crystal, symmetry, system, functional, remark, result
Ba2NdSbO6, R-3, -3.6% uniaxial strain along [0001], DFT-PBEsol, doubtful: the cell may not be fully relaxed, lattice constant a 6.123 Å; density 6.898 g/cm³; mean distance to the nearest neighbour 2.189 Å; shortest distance from Ba to its first shell of neighbours 2.795 Å; longest distance from Ba to its first shell of neighbours 3.337 Å; mean transverse strain 1.136 %
Mo₂Ga₅, P4/mbm, applied [100]–[001] shear of +5.4%, SevenNet-0 (machine-learned potential), -, energy relative to the unstrained cell -9.723 meV/atom; shear stress 0.059 GPa